DFT results

- dissociation of BH2N(C(CH3)(NCH3))(CH3)* into Me-amd* and BH2* on Ru(0001), Me-amd: N,N'-dimethylacetamidinate: optB88-vdW//rev-vdW-DF2 (remark: the same calculation in rev-vdW-DF2 missed its lab check) activation barrier from the adsorbed reactant 0.86 eV, energy of the transition state relative to the gas-phase reactant -2.40 eV
- SiFI3* dissociation to SiI3* + F* on Si-terminated RhSi(011), a MnP-type structure indexed with b < a < c: rev-vdW-DF2 (remark: this method missed its lab check; the path may rise further; only an estimate, as no saddle converged; a reactant or product has no intact minimum; further bonds break past the saddle) activation barrier from the adsorbed reactant 0.34 eV, energy of the transition state relative to the gas-phase reactant -0.54 eV
- the reaction Mo(N(CH3)2)2* → Mo(N(CH3)2)* + N(CH3)2* on Mo(111): optB88-vdW//rev-vdW-DF2 (remark: the same calculation in rev-vdW-DF2 missed its lab check) activation barrier from the adsorbed reactant 0.46 eV
- reaction Cu(hfac)(vtms)* → Cu(vtms)* + hfac* on Cu(111), hfac: hexafluoroacetylacetonate, vtms: vinyltrimethylsilane, SiC5H12: r²SCAN+rVV10//rev-vdW-DF2 (remark: the same calculation in rev-vdW-DF2 missed its lab check; the top lies below the separated reactants or products) activation barrier from the adsorbed reactant 0.09 eV, energy of the transition state relative to the gas-phase reactant -1.59 eV
- the reaction C2* → 2 C* on Si/Ti-terminated C54-TiSi2(131) (axes a < b < c): r²SCAN+rVV10//rev-vdW-DF2 (remark: the same calculation in rev-vdW-DF2 missed its lab check; the saddle has no imaginary mode on a rigid slab; the surface itself rearranges; a much lower path may exist) activation barrier from the adsorbed reactant 1.81 eV
- splitting of surface-bound C2H4 into surface-bound CH2CH and one hydrogen adatom on the molybdenum/silicon-terminated (110) face of tetragonal MoSi2: optB88-vdW//rev-vdW-DF2 (remark: the same calculation in rev-vdW-DF2 missed its lab check) activation barrier from the adsorbed reactant 0.60 eV, energy of the transition state relative to the gas-phase reactant -0.54 eV
- bond scission of adsorbed CCHCHCHC that gives CCHCHCC* and H* on iridium (211): optB88-vdW//rev-vdW-DF2 (remark: the same calculation in rev-vdW-DF2 missed its lab check) activation barrier from the adsorbed reactant 0.96 eV
- bond scission of adsorbed WO(OH)Cl2 that gives WO2Cl2* and H* on tungsten (110): r²SCAN+rVV10//rev-vdW-DF2 (remark: the same calculation in rev-vdW-DF2 missed its lab check) activation barrier from the adsorbed reactant 0.60 eV
- the reaction Pt(cyclo[CCHCHCHCH])* → Pt* + cyclo[CCHCHCHCH]* on Si-terminated PtSi(011) (axes b < a < c): RPBE//rev-vdW-DF2 (remark: the saddle has no imaginary mode on a rigid slab) activation barrier from the adsorbed reactant 0.57 eV
- the reaction SiH3Cl* → SiH3* + Cl* on Si-terminated NiSi2(111): r²SCAN+rVV10//rev-vdW-DF2 (remark: the same calculation in rev-vdW-DF2 missed its lab check) activation barrier from the adsorbed reactant 0.61 eV, energy of the transition state relative to the gas-phase reactant 0.31 eV
- the reaction CH3CNCH3* → CH3CNCH2* + H* on Al-terminated θ-CuAl2(001): optB88-vdW//rev-vdW-DF2 (remark: the same calculation in rev-vdW-DF2 missed its lab check) activation barrier from the adsorbed reactant 0.82 eV
- reaction Ni(Me-amd)* → Ni* + Me-amd* on Ni-terminated δ-Ni2Si(100) (axes b < a < c), Me-amd: N,N'-dimethylacetamidinate: RPBE//rev-vdW-DF2 activation barrier from the adsorbed reactant 0.26 eV